DFT results

Within r2SCAN, Pd2SnP (Pnma) is found to have a unit-cell parameter a of 13.80 Å, a length of lattice vector b of 3.739 Å and a unit-cell parameter c of 5.513 Å.